Calculated properties

Formula  Symmetry  System  Functional  Remark  Surface energy per unit area [J m-2]
beryllia(0001) surface  P63/mmc  -  r2SCAN+rVV10  -  0.3
Mo3ZrO8(0001) surface  P3m1  -  r²SCAN  may be polar  2.1
WScCN(10-11) surface  P63mc  -  r²SCAN  -  2.7
YAg4Sn3Te8  R-3m  (01-12) surface  r²SCAN  -  0.3